Computed values

- Hg3ZnSe4 (I-42m, #121): SevenNet-0 (machine-learned potential) bulk modulus 44 GPa